Sb (space group Cmce, orthorhombic) by LAK -> N(E) within ~0.4 eV of EF 0.184 states/eV per atom
VSi5C6 (space group P-4m2, tetragonal) by GFN1-xTB (tight binding) -> N(E) within ~0.4 eV of EF 0.383 states/eV per atom, arithmetic mean of the Voigt and Reuss shear moduli 97.62 GPa, polycrystalline Young's modulus (Hill) 246.8 GPa, c11 365.3 GPa, c12 59.89 GPa, c13 118.6 GPa
Zr3Nb3C2N4 (space group P4mm) by GGA-PBE -> N(E) within ~0.4 eV of EF 0.363 states/eV per atom
Zn5CoO6 (space group P3m1, trigonal), +2% biaxial strain in the (0001) plane, other dimensions held by GGA-PBE (remark: doubtful) -> N(E) within ~0.4 eV of EF 0.103 states/eV per atom, spin polarization near the Fermi level -81.06 %
Nb5TaN6 (space group P3m1, trigonal) by GGA-PBEsol -> N(E) within ~0.4 eV of EF 0.335 states/eV per atom
ZnNi2La (space group P6_3/mmc, hexagonal), +3% biaxial strain in the (10-10) plane, other dimensions held by GGA-PBEsol -> N(E) within ~0.4 eV of EF 0.707 states/eV per atom
MgCuAl4O8 (space group F-43m), +2% uniaxial strain along [001] by PW91 -> N(E) within ~0.4 eV of EF 0.232 states/eV per atom, spin polarization near the Fermi level -77.53 %, largest single-site spin moment (m_max) 0.602 Bohr magnetons
beta-Co, no spin by GGA-PBE -> N(E) within ~0.4 eV of EF 2.131 states/eV per atom
Cu2Pt7Co3Fe2 (space group P4mm, tetragonal) by GGA-PBEsol -> N(E) within ~0.4 eV of EF 0.913 states/eV per atom, spin polarization near the Fermi level -40.01 %, largest single-site spin moment (m_max) 2.864 Bohr magnetons
MoNbN2 (space group P3m1, trigonal), on the lattice of HfMoN2 by DFT-LDA -> N(E) within ~0.4 eV of EF 0.418 states/eV per atom
Ta3Nb4N7 (space group C2/m), at 3 GPa by GGA-PBE -> N(E) within ~0.4 eV of EF 0.383 states/eV per atom
AgInSnO4 (space group Pmc21) by GGA-PBEsol -> N(E) within ~0.4 eV of EF 0.116 states/eV per atom